At the r²SCAN+SOC level, K2PbSc2O6 (C2/m) shows a hole-band spin splitting of 0.00 meV, a valence-band spin-splitting coefficient α of 0.00 eV Å, a conduction band spin-splitting energy of 0.00 meV and a conduction-band spin-splitting coefficient α of 0.00 eV Å.

According to r²SCAN+SOC, orthorhombic Nb₃O₇F (Cmmm) has a hole-band spin splitting of 0.00 meV, a valence-band spin-splitting coefficient α of 0.00 eV Å, a conduction band spin-splitting energy of 0.00 meV and a conduction-band spin-splitting coefficient α of 0.00 eV Å.